DFT results

Within LAK on r²SCAN geometries, a Ga atom (bonded to 5 O; 3.67 Å from the defect) at interstitial H (charge -1; as H on metal; nearest metals In at 1.9 Å, In at 2.0 Å, Zn at 2.2 Å, Ga at 3.2 Å and Zn at 3.3 Å) in InGaZnO4 in a low-density amorphous state at 5.53 g/cm³ (remark: such values missed their lab check; a learned potential made the glass; usually not the lowest form at this charge) is found to have a NQCC C_Q for Ga-71 of -23.1 MHz. Within LAK on r²SCAN geometries, a Ga atom (bonded to 4 O; 3.73 Å from the defect) at interstitial H (charge +1; as a hydroxyl; nearest metals Zn at 2.4 Å, In at 2.4 Å, Zn at 2.5 Å, Zn at 2.7 Å and Zn at 2.7 Å) in a-InGaZnO (In:Ga:Zn = 1:3:2) (remark: such values missed their lab check; a learned potential made the glass) is found to have a NQCC C_Q for Ga-71 of 12.7 MHz. A Ga atom (neighbours O at 1.83, 1.87 and 1.91 Å; H at 1.54 Å; nearest metal Ga at 3.10 Å; 1.54 Å from the defect) at interstitial H (charge -1; as H on metal; nearest metals Ga at 1.5 Å, Ga at 1.9 Å, Ga at 2.9 Å, Ga at 3.2 Å and Ga at 3.3 Å) in amorphous Ga2O3 was studied in HSE06 on r²SCAN geometries (remark: such values missed their lab check; a learned potential made the glass; usually not the lowest form at this charge), where its NQCC C_Q for Ga-71 equals 26.1 MHz and its asymmetry parameter of the nuclear quadrupole interaction equals 0.49. A Ga atom (bonded to 5 O; 3.82 Å from the defect) at an O vacancy holding one H (charge -1; as H on metal; the missing O was bonded to 3 Ga; nearest metals Ga at 1.8 Å, Ga at 1.9 Å, Ga at 2.2 Å, Ga at 3.3 Å and Ga at 3.9 Å) in a-InGaO (In:Ga = 1:5) was studied in HSE06 on r²SCAN geometries (remark: such values missed their lab check; a learned potential made the glass; metals trap two of the electrons, and in HSE06 such forms are almost never as stable as charge +1), where its NQCC C_Q for Ga-71 equals -10.2 MHz. Within r2SCAN, a Ga atom (bonded to 4 O at 1.81 to 1.88 Å) (the higher in coupling of 2 such) in amorphous In-Ga-Zn oxide (In:Ga:Zn = 3:1:2) (defect-free, quenched sample 4) (remark: such values missed their lab check; a learned potential made the glass) is found to have a NQCC C_Q for Ga-71 of 18.6 MHz and an asymmetry parameter of the nuclear quadrupole interaction of 0.39. Within LAK on r²SCAN geometries, a Ga atom (bonded to 4 O; 2.96 Å from the defect) at an O vacancy holding one H (charge +1; as H on metal; the missing O was bonded to 3 Ga; nearest metals Ga at 1.9 Å, Ga at 2.4 Å, Ga at 2.6 Å, Ga at 3.0 Å and Zn at 3.3 Å) in a-GaZnO (Ga:Zn = 2:1) (remark: such values missed their lab check; a learned potential made the glass; includes a lasting rearrangement of the glass) is found to have a NQCC C_Q for Ga-71 of 19.8 MHz.